Computed values

- Mn5Co (space group P-62m), +1.5% shear strain between [0001] and [11-20]: LDA mean density of states in a window of roughly ±0.2 eV centred on E_F 1.219 states/eV per atom
- Ti4Mo3 (space group C2/m), -1.5% biaxial strain in the (100) plane: PBEsol mean density of states in a window of roughly ±0.2 eV centred on E_F 1.250 states/eV per atom, energy relative to the unstrained structure 4.787 meV/atom, average in-plane stress (tensile positive) -3.082 GPa
- Fr2AgCl6 (space group Fm-3m, No. 225), P = 1.5 GPa: PBEsol mean density of states in a window of roughly ±0.2 eV centred on E_F 0.393 states/eV per atom
- ScAg4Sn (space group F-43m, No. 216): PBEsol mean density of states in a window of roughly ±0.2 eV centred on E_F 0.676 states/eV per atom
- TaPtCoZn (space group F-43m): HSE06 (remark: not the ground state) mean density of states in a window of roughly ±0.2 eV centred on E_F 0.058 states/eV per atom, degree of spin polarisation around E_F 97.25 %, maximum spin magnetic moment on a single atom 1.863 Bohr magnetons
- Zr2PdNi3Al2 (space group P3m1, No. 156): r2SCAN+rVV10 (remark: doubtful: the average over energy may be far from the value at the Fermi level itself, and can even change the other way) mean density of states in a window of roughly ±0.2 eV centred on E_F 0.632 states/eV per atom
- Fe2Pt (space group P-3m1, No. 164): PBEsol mean density of states in a window of roughly ±0.2 eV centred on E_F 1.226 states/eV per atom, degree of spin polarisation around E_F -75.98 %, maximum spin magnetic moment on a single atom 2.806 Bohr magnetons
- Au4CuZnGa2 (space group P4/mmm, No. 123): WC mean density of states in a window of roughly ±0.2 eV centred on E_F 0.311 states/eV per atom
- Mn2N (space group Pnnm, No. 58), biaxially strained by +2% in the (001) plane: PBEsol mean density of states in a window of roughly ±0.2 eV centred on E_F 0.754 states/eV per atom, degree of spin polarisation around E_F 3.46 %, maximum spin magnetic moment on a single atom 1.740 Bohr magnetons, energy relative to the unstrained structure 8.481 meV/atom, average in-plane stress (tensile positive) 7.462 GPa [measured: unstrained Mn2N (orthorhombic, Pbcn): ordered moment = 1.6 μB (for Mn, 120 K)]
- zinc-blende CoN, biaxially strained by +2% in the (110) plane: HSE06 mean density of states in a window of roughly ±0.2 eV centred on E_F 0.558 states/eV per atom, average band velocity magnitude at E_F 6.315 10⁵ m/s
- AlB2-type PuB2, +2% axial strain in the [0001] direction: PBEsol (remark: not the ground state) mean density of states in a window of roughly ±0.2 eV centred on E_F 1.785 states/eV per atom, average band velocity magnitude at E_F 1.332 10⁵ m/s, degree of spin polarisation around E_F 72.35 %, maximum spin magnetic moment on a single atom 3.662 Bohr magnetons, energy relative to the unstrained structure 4.296 meV/atom, stress along the uniaxial loading direction (positive for tension) 5.936 GPa
- Y2Ni2In (space group Immm): BEEF-vdW mean density of states in a window of roughly ±0.2 eV centred on E_F 0.761 states/eV per atom